Computed values

r2SCAN run on AuSn8Sb (C222), +1.5% biaxial strain in the (001) plane finished: cell length a = 6.609 Å, unit-cell parameter b = 12.77 Å, cell parameter along the c axis = 6.631 Å, density = 7.525 g/cc, mean nearest-neighbour distance = 2.945 Å, shortest bond length from Au to its first coordination sphere = 2.886 Å
PBE run on Ge2SSe, sheet, +2% uniaxial strain in its plane, at right angles to a shortest lattice vector finished: calculated direct band gap = 1.216 eV